Formula & Symmetry & Case & Method & Result \\
\hline
FeTe2 & Pa-3 & (111) surface & r2SCAN+rVV10 & γ$_{surf}$ 0.7 J m-2 \\
trigonal Sc$_{2}$CHF & P3m1 & - & r2SCAN+D4 & net magnetization 0.0 Bohr magnetons per atom \\
Ni2FeSe3 & Pmmn & - & r2SCAN+rVV10 & atomic volume 19 Å³ per atom \\
monoclinic CuSrS$_{2}$O$_{6}$ & P2$_{1}$/c & - & DFT-r2SCAN & atomic volume 14 Å³ per atom \\
triclinic ZrC$_{2}$O$_{5}$ & P-1 & - & HSE06+D3 & atomic volume 13 Å³ per atom \\
monoclinic Nd$_{2}$Tb$_{4}$O$_{10}$ & P2/m & - & DFT-r2SCAN & atomic volume 14 Å³ per atom \\
rhombohedral NiCr$_{3}$Si$_{4}$ & R3 & - & DFT-r2SCAN & theoretical energy gap 0.0 eV \\
monoclinic FeMnGdSrO$_{6}$ & P2$_{1}$ & - & r2SCAN+U & formation energy -2.7 eV/atom \\
Hf2IrAuGe2 & P21/m & - & DFT-r2SCAN & theoretical energy gap 0.0 eV \\
orthorhombic VPO$_{5}$ (vanadyl phosphate) & Pmmn & nonmagnetic calculation & DFT-r2SCAN & crystallographic density D$_{x}$ 3.10 g/cm³; E$_{coh}$ per atom 5.44 eV/atom \\
triclinic RuBaI$_{6}$ & P-1 & - & DFT-r2SCAN & formation energy -0.8 eV/atom \\
rhombohedral V$_{2}$Se$_{3}$ & R-3c & - & r2SCAN+rVV10 & atomic volume 20 Å³ per atom \\